LDA predicts that the lanthanum manganese indium boride LaMn2In2B (No. 123) (remark: doubtful: it includes the strain energy of another functional's geometry) has an energy of formation of -0.02 eV/atom. LDA predicts that Sc6Bi2SbSe3 (C2/m) (remark: doubtful: it includes the strain energy of another functional's geometry) has an energy of formation of -1.30 eV/atom. HSE06+D3(BJ) gives C6H14N4O4S2 (P-1) (remark: doubtful: it includes the strain energy of another functional's geometry) an energy of formation of -0.44 eV/atom. HSE06 gives the Co-Ag-Cu-Al compound CoAg2Cu2Al5 (No. 8) an energy of formation of -0.12 eV/atom. SOGGA gives the Ru-Ir compound Ru7Ir3 (No. 187) (remark: doubtful: it includes the strain energy of another functional's geometry) an energy of formation of -0.04 eV/atom. SCAN predicts that Mo2Co3Si (P63/mmc) (remark: doubtful: it includes the strain energy of another functional's geometry) has an energy of formation of -0.23 eV/atom. r2SCAN predicts that the Hf-Zn-Ga compound HfZnGa2 (No. 123) has an energy of formation of -0.42 eV/atom. RPA@r2SCAN gives TeO2Br2 (P4/mmm) an energy of formation of -0.46 eV/atom.